Calculated properties

[DFT (PBEsol)] KAu2PSe4 (I222, #23), under an applied pressure of 3 GPa: volume = 24.0 Å³ per atom